Calculated properties

formula  system  method  remark  result
bare InP (110) substrate  surface In atom (bonded to 3 P, and to N of the adsorbate; 0.3 Å below the adsorbate-free surface's top heavy atom; one of 2 alike) beside the adsorbed product of the step N2H4 → NHNH2* + H* (N2H4 dissociates at a bond to H), surface concentration Γ = 0.68 nm⁻²  r²SCAN+rVV10  the product may have lower forms  distance from In to its nearest bonded P neighbour 2.49 Å; length of the longest indium–phosphorus bond 2.70 Å; bond length between surface In and adsorbate N 2.15 Å
zircon (ZrSiO4)  lanthanum atom occupying a zirconium lattice site next to a phosphorus atom occupying a silicon lattice site (LaZr–PSi), charge 0, C2v symmetry, atom: the defect's P, with 4 O as neighbours  r2SCAN meta-GGA  -  on-site force constant along the stiffest axis (all other atoms fixed) 73.3 eV/Å²; on-site force constant along the intermediate principal axis (all other atoms fixed) 63.8 eV/Å²; self-force constant along the softest principal axis with the rest of the lattice frozen 55.6 eV/Å²